Simulation summary

Task: estimate the PBE+U result for NiAs-type manganese monoselenide (P63/mmc).
Answer: net spin moment 0.0 μB per atom

Task: estimate the HSE06 result for a sheet of CrNiBr6.
Answer: net spin moment 0.2 μB per atom